{"formula": "MgGexSi1−xAs2 (x = 0.25)", "sg": "I-42d", "case": "random mixed crystal", "xc": "DFT-r2SCAN", "enthalpy of formation [eV per atom]": -0.4}
{"formula": "B4Fe", "sg": "Pnnm", "case": "isolated Cu impurity", "xc": "DFT-r2SCAN", "remark": "it replaces B", "heat of solution ΔH_sol at the solubility limit [eV]": 1.65, "solute misfit volume [Å³ per solute atom]": 7.0}